Calculated properties

r2SCAN+D3(BJ) run on HfSnTaTe₆ [P3m1] finished: length of lattice vector a = 3.931 Å, lattice constant c = 20.32 Å, calculated density = 7.598 g/cm³, mean nearest-neighbor separation = 2.870 Å, distance from tellurium to the closest atom in its first coordination shell = 2.835 Å, maximum distance from Te to its first-shell neighbors = 2.907 Å
r2SCAN run on Au₂Cd₃Sc₂ [R-3m], (0001) in-plane biaxial strain of -1.2% finished: length of lattice vector a = 4.755 Å, lattice constant c = 21.79 Å, calculated density = 9.588 g/cm³, mean nearest-neighbor separation = 2.791 Å, distance from cadmium to the closest atom in its first coordination shell = 2.779 Å, maximum distance from Cd to its first-shell neighbors = 3.201 Å
r2SCAN run on PdTl2F6 [P-3m1] finished: length of lattice vector a = 5.889 Å, lattice constant c = 4.715 Å, calculated density = 7.378 g/cm³, mean nearest-neighbor separation = 2.138 Å
r2SCAN run on NiGeO3 [R32] finished: length of lattice vector a = 4.976 Å, lattice constant c = 13.29 Å, calculated density = 6.269 g/cm³, mean nearest-neighbor separation = 1.921 Å
PBEsol run on Ag₂Co₂Ir₃ [Cm], (001) in-plane biaxial strain of -0.8% finished: length of lattice vector a = 9.110 Å, length of lattice vector b = 2.671 Å, lattice constant c = 7.879 Å, calculated density = 15.79 g/cm³, mean nearest-neighbor separation = 2.546 Å, distance from iridium to the closest atom in its first coordination shell = 2.500 Å
r2SCAN run on Cd2HgZnS4 [Pm], -3% biaxial strain in the (001) plane finished: length of lattice vector a = 6.477 Å, length of lattice vector b = 3.941 Å, lattice constant c = 7.322 Å, calculated density = 5.500 g/cm³, mean nearest-neighbor separation = 2.424 Å, distance from mercury to the closest atom in its first coordination shell = 2.510 Å
r2SCAN run on In3Al4AsBi6 [R3m] finished: length of lattice vector a = 4.552 Å, lattice constant c = 78.19 Å, calculated density = 6.324 g/cm³, mean nearest-neighbor separation = 2.756 Å, distance from aluminum to the closest atom in its first coordination shell = 2.747 Å, maximum distance from Al to its first-shell neighbors = 2.775 Å
HSE06 run on Ba₂BiKO₅ [Immm], (010) in-plane biaxial strain of -0.5% finished: length of lattice vector a = 4.250 Å, length of lattice vector b = 6.508 Å, lattice constant c = 12.08 Å, calculated density = 5.992 g/cm³, mean nearest-neighbor separation = 2.324 Å, distance from bismuth to the closest atom in its first coordination shell = 2.093 Å